monoclinic Al3P2As (P2_1, monoclinic), Si on the P site (site 2 of 2), 1 in every 16 substituted by r²SCAN+D3(BJ)-ATM → calculated largest spacing between adjacent energy levels near the Fermi level 1.837 eV, calculated HOMO-LUMO gap 0.000 eV
orthorhombic Mg2PdO4 (Cmmm, orthorhombic), Pt on the Pd site, 1 in every 4 substituted by DFT-LDA → calculated largest spacing between adjacent energy levels near the Fermi level 1.365 eV, calculated HOMO-LUMO gap 1.365 eV
monoclinic Hf2N2O (P2_1/m, monoclinic) by DD-r²SCANH+SOC → calculated largest spacing between adjacent energy levels near the Fermi level 2.486 eV, calculated HOMO-LUMO gap 2.486 eV
rhombohedral HfGe3Si2N8 (R3m, rhombohedral) by HSE06 hybrid DFT → calculated largest spacing between adjacent energy levels near the Fermi level 3.016 eV, calculated HOMO-LUMO gap 3.016 eV